First-principles data

Formula & Case & Method & Remark & Result \\
\hline
non-crystalline In-Zn oxide of metal composition In:Zn = 1:1 & Zn atom (bonded to 5 O; to 4 O without the defect; 2.64 Å from the defect) at interstitial H (charge +1; as a hydroxyl; nearest metals Zn at 2.5 Å, In at 2.6 Å, In at 2.6 Å, Zn at 2.6 Å and Zn at 2.9 Å) & DFT-r2SCAN & such values missed their lab check; a learned potential made the glass; includes a lasting rearrangement of the glass & C_Q (e²qQ/h) of ⁶⁷Zn 14.6 MHz; η (EFG) 0.23 \\
F_i defect in amorphous Ga-Zn oxide, cation ratio Ga:Zn = 1:1 & fluoride site in the -1 state, F–cation distances 1.87 Å (Ga) and 2.15 Å (Zn), E$_F$ at the CB edge, ref. ½F$_2$ & DD-PBE0 & a learned potential made the glass; not checked against measurements; one site in one model & E$_{form}$, charge state -1 -4.64 eV \\
amorphous 2:1:1 indium-gallium-zinc oxide & O atom (bonded to 2 In and 2 Zn; 2.99 Å from the defect) at interstitial H (charge -1; as a hydroxyl; nearest metals In at 2.6 Å, In at 2.7 Å, Zn at 2.8 Å, Ga at 2.8 Å and Zn at 3.2 Å) & DFT-r2SCAN & not checked against measurements; a learned potential made the glass; it may ionize in a larger cell; metals trap two of the electrons, and in HSE06 such forms are almost never as stable as charge +1; without the cell's charged background, about 0.2 eV higher per unit of positive charge; with the core hole its sign may differ & initial-state O 1s binding energy relative to the average for oxygen in the defect-free film -0.11 eV; initial-state oxygen 1s core-electron binding energy minus that of the same atom without the defect 0.06 eV \\
an adatom of Mo on free-standing monolayer 2H-WS2 & - & r²SCAN+rVV10 & the same atoms are lower as another defect; such values missed their lab check & trap level E$_t$ − E$_v$ (+1/0) 1.09 eV; trap depth E$_c$ − E$_t$ (+1/0) 0.89 eV; vacuum-aligned ε(+1/0) -4.87 eV; trap level E$_t$ − E$_v$ (0/-1) 2.23 eV; trap depth E$_c$ − E$_t$ (0/-1) -0.26 eV; vacuum-aligned ε(0/-1) -3.72 eV \\